r²SCAN on HSE06 geometries run on hafnon (hafnium silicate), V_{Si}-Ti_{Hf} associate, charge -3, spin 1/2, about Cs symmetry, nucleus: O with 2 Hf at 1.92 to 1.97 Å, 2.6 Å from the atom with the most spin (remark: in a test radical the isotropic part was over 25% off the all-electron value) finished: isotropic ¹⁷O hyperfine coupling a = -10.3 MHz, axial ¹⁷O hyperfine coupling b (A∥ = a + 2b) = -4.54 MHz